{"formula": "cubic CdSe (100)/hexagonal MoTe₂ (0001) interface, coincidence cell 2", "xc": "r2SCAN+rVV10", "W_sep [J/m²]": 0.323, "shortest distance across the interface [Å]": 3.15, "interfacial dipole energy [eV]": 0.451}
{"formula": "cubic Ir₃Ge₇ (110)/hexagonal Hf₂S (0001) interface", "xc": "r2SCAN+rVV10", "W_sep [J/m²]": 3.84, "shortest distance across the interface [Å]": 2.66, "interfacial contact potential [eV]": 0.275}
{"formula": "trigonal PdTe₂ (0001)/trigonal La₂O₃ (0001) interface", "xc": "r2SCAN+rVV10", "remark": "this method failed a lab check: work of separation", "W_sep [J/m²]": 0.422}
{"formula": "cubic Cu (100)/tetragonal Nd₂O₂Te (103) interface", "xc": "r2SCAN+rVV10", "remark": "this method failed a lab check: work of separation", "W_sep [J/m²]": 1.29}
{"formula": "P-3m1 Ta2C(0001) on P63/mmc Ta2AlC(0001)", "xc": "r2SCAN+rVV10", "W_sep [J/m²]": 7.02, "shortest distance across the interface [Å]": 3.01, "interfacial contact potential [eV]": -0.0956}
{"formula": "tetragonal KAlF₄ (102)/orthorhombic BiNbO₄ (100) interface", "xc": "r2SCAN+rVV10", "W_sep [J/m²]": 0.609, "shortest distance across the interface [Å]": 1.91, "interfacial dipole energy [eV]": -0.625}
{"formula": "Pm-3m YMg(100) on I4/mmm Sr2TiO4(001)", "xc": "r2SCAN+rVV10", "remark": "this method failed a lab check: work of separation", "W_sep [J/m²]": 2.20}
{"formula": "cubic Na₃OCl (110)/orthorhombic GeSe (100) interface, coincidence cell 2", "xc": "r2SCAN+rVV10", "W_sep [J/m²]": 0.342, "shortest distance across the interface [Å]": 2.97, "interfacial dipole energy [eV]": -0.883}
{"formula": "tetragonal Ta₅Ge₃ (110)/hexagonal Ru (0001) interface", "xc": "r2SCAN+rVV10", "W_sep [J/m²]": 5.04, "shortest distance across the interface [Å]": 2.41, "interfacial contact potential [eV]": -1.03}
{"formula": "Fddd Sc2Se3(001) on Fm-3m SnTe(110)", "xc": "r2SCAN+rVV10", "W_sep [J/m²]": 0.475, "shortest distance across the interface [Å]": 2.97, "interfacial dipole energy [eV]": 0.304}
{"formula": "cubic RbH (110)/tetragonal CuGaS₂ (110) interface", "xc": "r2SCAN+rVV10", "W_sep [J/m²]": 1.11, "shortest distance across the interface [Å]": 1.57, "interfacial dipole energy [eV]": -2.66}
{"formula": "cubic PbF₂ (111)/cubic SrF₂ (111) interface", "xc": "r2SCAN+rVV10", "W_sep [J/m²]": 0.913, "shortest distance across the interface [Å]": 2.50, "interfacial dipole energy [eV]": 0.718}
{"formula": "cubic Bi₂Ru₂O₇ (111)/InSe (0001) (P6₃/mmc) interface", "xc": "r2SCAN+rVV10", "remark": "this method failed a lab check: work of separation", "W_sep [J/m²]": 0.363}
{"formula": "Cu (001)/Ti-terminated Ti₂AlN (0001) (211 MAX type) interface", "xc": "r2SCAN+rVV10", "W_sep [J/m²]": 4.54, "min(W_sep, 2γ_metal) [J/m²]": 4.04, "angle of contact [degrees]": 0, "equilibrium interfacial distance d0 [Å]": 2.12}
{"formula": "hexagonal SrAgP (0001)/hexagonal Al₅C₃N (0001) interface", "xc": "r2SCAN+rVV10", "W_sep [J/m²]": 0.546, "shortest distance across the interface [Å]": 2.90, "interfacial dipole energy [eV]": -0.720}
{"formula": "orthorhombic NiSi (011)/orthorhombic MgSiN₂ (100) interface", "xc": "r2SCAN+rVV10", "remark": "this method failed a lab check: work of separation", "W_sep [J/m²]": 2.79}